Calculations on an Y-on-In substitution (YIn) in wurtzite indium nitride with r2SCAN meta-GGA yield a Bader charge of the Y atom (defect charge 0) of 2.01 e.
Calculations on the gas-phase reaction SnMe3(NHtBu) → SnMe3(NH2) + Me2C=CH2 with PBE0-D3(BJ) (remark: not checked against measurements) yield an activation enthalpy at 298 K (one step) of 256.6 kJ/mol and an activation entropy at 298 K and 1 bar (one step) of 0 J/(mol K).